{"formula": "B2 WMo", "sg": "Pm-3m", "case": "(110) surface, 4.4 Å film", "xc": "PET-MAD-S 1.6 (machine-learned potential)", "surface energy [J/m2]": 3.1}